Computed values

Task: estimate the PBE+D3 result for LuF3 (lutetium trifluoride) (space group P-3c1, no. 165).
Answer: theoretical E_g (direct) 8.189 eV